Calculated properties

Compound & Space group & System & Functional & Remark & Result \\
\hline
Ba$_3$AlP$_3$ & No. 64 & electron carriers & r²SCAN with spin–orbit coupling & The undoped crystal's own electrons and holes change the coefficient by 10 μV/K or more up to 10¹⁸ per cm³ at 900 K, and the second set's often at heavier doping and lower temperature too. Those values hang on the gap, and on giving electrons and holes the same relaxation time. r2SCAN usually makes a gap too narrow. HSE06 gives these bands a gap of 1.31 eV & Seebeck coefficient at 600 K (doping 1e+18 per cm³) -558 μV/K; Seebeck coefficient at 600 K (doping 1e+19 per cm³) -361 μV/K; Seebeck coefficient at 600 K (doping 1e+20 per cm³) -176 μV/K; Seebeck coefficient at 600 K (doping 1e+21 per cm³) -52 μV/K \\
double perovskite lanthanum magnesium titanate & - & p-type carriers & r²SCAN with spin–orbit coupling & - & Seebeck coefficient at 600 K (doping 1e+18 per cm³) 782 μV/K; Seebeck coefficient at 600 K (doping 1e+19 per cm³) 584 μV/K; Seebeck coefficient at 600 K (doping 1e+20 per cm³) 388 μV/K; Seebeck coefficient at 600 K (doping 1e+21 per cm³) 207 μV/K \\
sodium orthothioborate (Na$_3$BS$_3$) & No. 15 & electron carriers & HSE06 with spin–orbit coupling & - & Seebeck coefficient at 600 K (doping 1e+18 per cm³) -723 μV/K; Seebeck coefficient at 600 K (doping 1e+19 per cm³) -525 μV/K; Seebeck coefficient at 600 K (doping 1e+20 per cm³) -329 μV/K; Seebeck coefficient at 600 K (doping 1e+21 per cm³) -147 μV/K \\
tristrontium tungstate (Sr$_3$WO$_6$) & No. 14 & p-type carriers & r²SCAN with spin–orbit coupling & The holes are so heavy that they may hop rather than move in bands, which the calculation assumes & Seebeck coefficient at 600 K (doping 1e+18 per cm³) 815 μV/K; Seebeck coefficient at 600 K (doping 1e+19 per cm³) 617 μV/K; Seebeck coefficient at 600 K (doping 1e+20 per cm³) 418 μV/K; Seebeck coefficient at 600 K (doping 1e+21 per cm³) 218 μV/K \\
rhombohedral tungsten disulfide & - & p-type carriers & r²SCAN with spin–orbit coupling & The undoped crystal's own electrons and holes change the coefficient by 10 μV/K or more up to 10¹⁸ per cm³ at 900 K, and the second set's often at heavier doping and lower temperature too. Those values hang on the gap, and on giving electrons and holes the same relaxation time. r2SCAN usually makes a gap too narrow. HSE06 gives these bands a gap of 1.45 eV & Seebeck coefficient at 600 K (doping 1e+18 per cm³) 531 μV/K; Seebeck coefficient at 600 K (doping 1e+19 per cm³) 334 μV/K; Seebeck coefficient at 600 K (doping 1e+20 per cm³) 153 μV/K; Seebeck coefficient at 600 K (doping 1e+21 per cm³) 60 μV/K \\
antiperovskite Sc3AlC & Pm-3m & electrons & r²SCAN with spin–orbit coupling & The undoped crystal's own electrons and holes change the coefficient by 10 μV/K or more up to 10²⁰ per cm³ at 300 K, up to 10²¹ at 600 K and up to 10²¹ at 900 K, and the second set's often at heavier doping and lower temperature too. Those values hang on the overlap, and on giving electrons and holes the same relaxation time. r2SCAN can close a real gap. HSE06 gives these bands no gap & Seebeck coefficient at 600 K (doping 1e+18 per cm³) -31 μV/K; Seebeck coefficient at 600 K (doping 1e+19 per cm³) -33 μV/K; Seebeck coefficient at 600 K (doping 1e+20 per cm³) -43 μV/K; Seebeck coefficient at 600 K (doping 1e+21 per cm³) -64 μV/K \\
Ba$_2$ZnHfS$_5$ & No. 36 & p-type carriers & HSE06 with spin–orbit coupling & - & Seebeck coefficient at 600 K (doping 1e+18 per cm³) 663 μV/K; Seebeck coefficient at 600 K (doping 1e+19 per cm³) 466 μV/K; Seebeck coefficient at 600 K (doping 1e+20 per cm³) 275 μV/K; Seebeck coefficient at 600 K (doping 1e+21 per cm³) 116 μV/K \\
PbNb$_3$S$_6$ & No. 193 & electron carriers & r²SCAN with spin–orbit coupling & The undoped crystal's own electrons and holes change the coefficient by 10 μV/K or more up to 10²¹ per cm³ at 300 K, up to 10²¹ at 600 K and up to 10²¹ at 900 K, and the second set's often at heavier doping and lower temperature too. Those values, of which some even have their sign reversed, hang on the overlap, and on giving electrons and holes the same relaxation time. r2SCAN can close a real gap. HSE06 gives these bands no gap & Seebeck coefficient at 600 K (doping 1e+18 per cm³) 29 μV/K; Seebeck coefficient at 600 K (doping 1e+19 per cm³) 29 μV/K; Seebeck coefficient at 600 K (doping 1e+20 per cm³) 29 μV/K; Seebeck coefficient at 600 K (doping 1e+21 per cm³) 38 μV/K \\
YScW$_2$N$_6$ & No. 15 & electron carriers & r²SCAN with spin–orbit coupling & - & Seebeck coefficient at 600 K (doping 1e+18 per cm³) -671 μV/K; Seebeck coefficient at 600 K (doping 1e+19 per cm³) -473 μV/K; Seebeck coefficient at 600 K (doping 1e+20 per cm³) -277 μV/K; Seebeck coefficient at 600 K (doping 1e+21 per cm³) -105 μV/K \\
lutetium orthovanadate (LuVO$_4$) & No. 63 & electron carriers & HSE06 with spin–orbit coupling & - & Seebeck coefficient at 600 K (doping 1e+18 per cm³) -625 μV/K; Seebeck coefficient at 600 K (doping 1e+19 per cm³) -427 μV/K; Seebeck coefficient at 600 K (doping 1e+20 per cm³) -236 μV/K; Seebeck coefficient at 600 K (doping 1e+21 per cm³) -90 μV/K \\
YBiTeO6 & P-31c & holes & r²SCAN with spin–orbit coupling & - & Seebeck coefficient at 600 K (doping 1e+18 per cm³) 519 μV/K; Seebeck coefficient at 600 K (doping 1e+19 per cm³) 323 μV/K; Seebeck coefficient at 600 K (doping 1e+20 per cm³) 150 μV/K; Seebeck coefficient at 600 K (doping 1e+21 per cm³) 68 μV/K \\
NaLi3(NH2)4 & I-4 & electrons & r²SCAN with spin–orbit coupling & - & Seebeck coefficient at 600 K (doping 1e+18 per cm³) -508 μV/K; Seebeck coefficient at 600 K (doping 1e+19 per cm³) -312 μV/K; Seebeck coefficient at 600 K (doping 1e+20 per cm³) -135 μV/K \\
CaPtGe$_2$ & No. 71 & electron carriers & HSE06 with spin–orbit coupling & - & Seebeck coefficient at 600 K (doping 1e+18 per cm³) -6 μV/K; Seebeck coefficient at 600 K (doping 1e+19 per cm³) -6 μV/K; Seebeck coefficient at 600 K (doping 1e+20 per cm³) -6 μV/K; Seebeck coefficient at 600 K (doping 1e+21 per cm³) -2 μV/K \\
carlfriesite (CaTe$_3$O$_8$) & - & p-type carriers & HSE06 with spin–orbit coupling & - & Seebeck coefficient at 600 K (doping 1e+18 per cm³) 732 μV/K; Seebeck coefficient at 600 K (doping 1e+19 per cm³) 534 μV/K; Seebeck coefficient at 600 K (doping 1e+20 per cm³) 335 μV/K; Seebeck coefficient at 600 K (doping 1e+21 per cm³) 133 μV/K \\
Be2Si2AsP3 & C2 & holes & HSE06 with spin–orbit coupling & - & Seebeck coefficient at 600 K (doping 1e+18 per cm³) 619 μV/K; Seebeck coefficient at 600 K (doping 1e+19 per cm³) 422 μV/K; Seebeck coefficient at 600 K (doping 1e+20 per cm³) 235 μV/K; Seebeck coefficient at 600 K (doping 1e+21 per cm³) 87 μV/K \\
molybdenum trioxide (MoO$_3$) & No. 161 & p-type carriers & r²SCAN with spin–orbit coupling & - & Seebeck coefficient at 600 K (doping 1e+18 per cm³) 865 μV/K; Seebeck coefficient at 600 K (doping 1e+19 per cm³) 667 μV/K; Seebeck coefficient at 600 K (doping 1e+20 per cm³) 468 μV/K; Seebeck coefficient at 600 K (doping 1e+21 per cm³) 270 μV/K \\
KC$_3$O$_4$N$_3$ & No. 12 & electron carriers & HSE06 with spin–orbit coupling & - & Seebeck coefficient at 600 K (doping 1e+18 per cm³) -660 μV/K; Seebeck coefficient at 600 K (doping 1e+19 per cm³) -463 μV/K; Seebeck coefficient at 600 K (doping 1e+20 per cm³) -268 μV/K; Seebeck coefficient at 600 K (doping 1e+21 per cm³) -96 μV/K \\
orthorhombic sodium tantalate & No. 62 & p-type carriers & HSE06 with spin–orbit coupling & - & Seebeck coefficient at 600 K (doping 1e+18 per cm³) 878 μV/K; Seebeck coefficient at 600 K (doping 1e+19 per cm³) 680 μV/K; Seebeck coefficient at 600 K (doping 1e+20 per cm³) 482 μV/K; Seebeck coefficient at 600 K (doping 1e+21 per cm³) 284 μV/K \\
ordered GeSe$_{0.5}$S$_{0.5}$ & No. 11 & electron carriers & r²SCAN with spin–orbit coupling & The undoped crystal's own electrons and holes change the coefficient by 10 μV/K or more up to 10¹⁸ per cm³ at 900 K, and the second set's often at heavier doping and lower temperature too. Those values hang on the gap, and on giving electrons and holes the same relaxation time. r2SCAN usually makes a gap too narrow. HSE06 gives these bands a gap of 1.52 eV & Seebeck coefficient at 600 K (doping 1e+18 per cm³) -666 μV/K; Seebeck coefficient at 600 K (doping 1e+19 per cm³) -468 μV/K; Seebeck coefficient at 600 K (doping 1e+20 per cm³) -273 μV/K; Seebeck coefficient at 600 K (doping 1e+21 per cm³) -97 μV/K \\
AgGaOS & No. 14 & p-type carriers & HSE06 with spin–orbit coupling & - & Seebeck coefficient at 600 K (doping 1e+18 per cm³) 773 μV/K; Seebeck coefficient at 600 K (doping 1e+19 per cm³) 574 μV/K; Seebeck coefficient at 600 K (doping 1e+20 per cm³) 376 μV/K; Seebeck coefficient at 600 K (doping 1e+21 per cm³) 179 μV/K \\
Ir$_6$Sn$_5$B$_2$ & No. 189 & p-type carriers & HSE06 with spin–orbit coupling & - & Seebeck coefficient at 600 K (doping 1e+18 per cm³) 3 μV/K; Seebeck coefficient at 600 K (doping 1e+19 per cm³) 3 μV/K; Seebeck coefficient at 600 K (doping 1e+20 per cm³) 3 μV/K; Seebeck coefficient at 600 K (doping 1e+21 per cm³) 12 μV/K \\
SrBiO$_2$Cl & No. 63 & p-type carriers & r²SCAN with spin–orbit coupling & - & Seebeck coefficient at 600 K (doping 1e+18 per cm³) 742 μV/K; Seebeck coefficient at 600 K (doping 1e+19 per cm³) 543 μV/K; Seebeck coefficient at 600 K (doping 1e+20 per cm³) 345 μV/K; Seebeck coefficient at 600 K (doping 1e+21 per cm³) 145 μV/K \\
CaCuSb & No. 194 & p-type carriers & HSE06 with spin–orbit coupling & - & Seebeck coefficient at 600 K (doping 1e+18 per cm³) 14 μV/K; Seebeck coefficient at 600 K (doping 1e+19 per cm³) 74 μV/K; Seebeck coefficient at 600 K (doping 1e+20 per cm³) 69 μV/K \\
chalcopyrite In$_{0.5}$Ga$_{0.5}$Sb & - & electron carriers & r²SCAN with spin–orbit coupling & The undoped crystal's own electrons and holes change the coefficient by 10 μV/K or more up to 10¹⁸ per cm³ at 600 K and up to 10¹⁹ at 900 K, and the second set's often at heavier doping and lower temperature too. Those values hang on the gap, and on giving electrons and holes the same relaxation time. r2SCAN usually makes a gap too narrow. HSE06 gives these bands a gap of 0.39 eV & Seebeck coefficient at 600 K (doping 1e+18 per cm³) -117 μV/K; Seebeck coefficient at 600 K (doping 1e+19 per cm³) -145 μV/K \\